{"compound": "Zr3Ge3N8", "space_group": "R3", "method": "GGA-PBEsol", "volume [Å³ per atom]": 12.5}